Computed values

1. 4H-silicon carbide, complex of vanadium at the Si position and a vacancy on the C sublattice, on h-site C and h-site Si, spin moment 1 μB for charge +2 and 2 μB for charge +1, metastable state at charge +2: DD-r2SCAN (remark: such values missed their lab check) Eem for electron capture at q = +2 (vertical, if radiative) 2.94 eV, vertical photoionization energy for hole emission from charge state +2 0.57 eV
2. alpha-alumina, W at the Al position, spin magnetic moments of 3 and 2 μB in charge states 0 and -1, respectively: DD-r2SCAN (remark: a lower state was found; such values missed their lab check) Eem for electron capture at q = 0 (vertical, if radiative) 0.56 eV, Franck-Condon photoionization energy for electron release from charge -1 3.25 eV, vertical emission energy for radiative hole capture at charge state -1 6.90 eV, vertical photoionization energy for hole emission from charge state 0 9.59 eV